Computed values

## Σ7 twist (111) grain boundary in Cu, second form
r²SCAN (relaxing) results
excess volume: 0.282 Å
specific resistance: 0.165 fΩ m²